DFT results

With GGA-PBEsol, we obtain for a Re dopant on an Al site (4-fold site) in theta-Al2O3 (12.5% Re doping) a computed gap between filled and empty levels of 0.504 eV.

With HSE, we obtain for a Na dopant on a Sn site in stannite-type SnHgCu2Te4 (on 1 of 4 sublattice sites) a computed gap between filled and empty levels of 0.000 eV.

Calculations on a P dopant on an O site (next to 5 Li and 1 Nb) in cation-ordered rock salt NbLi3O4 (on 1 of 16 sublattice sites) with r²SCAN yield a computed gap between filled and empty levels of 1.023 eV.

With LDA, we obtain for a P dopant on a Cu site (site 2 of 2) in ZnCu2GeTe4 (#82) (25% P doping) a computed gap between filled and empty levels of 0.000 eV.

With HSE, we obtain for a Co dopant on a Pd site in pyrite-type PdN2 (on 1 of 16 sublattice sites) a computed gap between filled and empty levels of 0.000 eV.

With HSE, we obtain for a Bi dopant on a Se site in stannite CdCu2GeSe4 (#121) (on 1 of 16 sublattice sites) a computed gap between filled and empty levels of 0.000 eV.

With GGA-PBEsol, we obtain for Cs2FeNiC6N6 (Fm-3m) a computed gap between filled and empty levels of 1.826 eV.

With HSE, we obtain for the neutral Al vacancy (site 4 of 5) in Al5Ga2Sb7 (#160) (42-site supercell) a computed gap between filled and empty levels of 0.000 eV.

With r2SCAN+D4, we obtain for the neutral Zn vacancy (site 3 of 3) in Zn3Cd4Te7 (#44) (28-site supercell) a computed gap between filled and empty levels of 0.000 eV.

Calculations on an In dopant on a Hg site (site 4 of 4) in Hg4STe3 (#160) (on 1 of 16 sublattice sites) with GGA-PBEsol yield a computed gap between filled and empty levels of 0.000 eV.

With HSE, we obtain for Ga4Cu3InO8 (#25) a computed gap between filled and empty levels of 0.000 eV.

Calculations on a neutral Ga vacancy (site 1 of 7) in Ga7AlN5P3 (Pm) (32-atom cell) with r²SCAN (remark: doubtful: the moment doesn't fit the electron count, so bands are partly filled on this k-mesh) yield a computed gap between filled and empty levels of 0.000 eV.

With HSE, we obtain for the neutral As vacancy (next to 3 Ga and 1 In) in Ga4In2P3As3 (#1) (24-site supercell) a computed gap between filled and empty levels of 0.000 eV.

Calculations on a neutral Sb vacancy (site 4 of 4) in In3AsSb2 (P3m1) (36-atom cell) with HSE yield a computed gap between filled and empty levels of 0.000 eV.

With GGA-PBEsol, we obtain for a Na dopant on a Pb site in rock salt PbSe (#225) (6.25% Na doping) a computed gap between filled and empty levels of 0.000 eV.

With HSE, we obtain for a neutral Se-on-Ge antisite defect (site 6 of 6) in Ge6SSe4Te (#156) (48-site supercell) a computed gap between filled and empty levels of 0.133 eV, a net spin moment of the cell of 2 μB and a largest spin moment on one atom of 0.918 μB.

Calculations on the neutral Rh vacancy in Rh2BaF12 (#2) (30-site supercell) with HSE06+D3(BJ) yield a computed gap between filled and empty levels of 0.319 eV, a net spin moment of the cell of 9 μB and a largest spin moment on one atom of 1.277 μB.

Calculations on a Fe dopant on a Ga site in GaIn3As3Sb (#160) (on 1 of 4 sublattice sites) with HSE yield a computed gap between filled and empty levels of 0.153 eV, a net spin moment of the cell of 5 μB and a largest spin moment on one atom of 3.704 μB.

Calculations on a neutral Se-on-Te antisite defect (site 1 of 2) in MoWSSe2Te (#156) (48-site supercell) with HSE06+D3(BJ) yield a computed gap between filled and empty levels of 0.000 eV.

Calculations on Te substituting for B (6-fold site) in α-B (R-3m) (1 in 48) with GGA-PBEsol yield a computed gap between filled and empty levels of 0.000 eV.

Calculations on a neutral C-on-S antisite defect in LiCNS (#62) (32-site supercell) with evGW0@r2SCAN yield a computed gap between filled and empty levels of 4.166 eV.

Calculations on Pu2O2S (#164) with HSE yield a computed gap between filled and empty levels of 0.183 eV, a largest spin moment on one atom of 4.932 μB and a computed widest gap near the Fermi level of 0.253 eV.

Calculations on a neutral C vacancy in rhodochrosite (MnCO3) (R-3c) (40-atom cell) with HSE yield a computed gap between filled and empty levels of 0.000 eV, a net spin moment of the cell of 2 μB and a largest spin moment on one atom of 4.605 μB.

With LDA, we obtain for Ta4PTe15I4 (#1) a computed gap between filled and empty levels of 0.000 eV.